Computed values

When a surface Cu atom (bonded to O; 2.9 Å below the adsorbate-free surface's top heavy atom; one of 3 alike) beside reacted AlMe2(OiPr) (split into C4H10AlO (on Cu and O) and CH3 (on O)) on pristine Cu2O(111) (surface coverage 0.81 nm⁻²) is calculated with r2SCAN+rVV10 (remark: another termination may be more stable; the surface is metastable, as it has a lower form; includes a rearrangement of the slab; other products may be lower), the d_Cu-O is 1.88 Å.